## O6Si2Zr (C222), (001) biaxial strain, ε = +2.4%
LDA results
calculated minimum direct band gap: 5.057 eV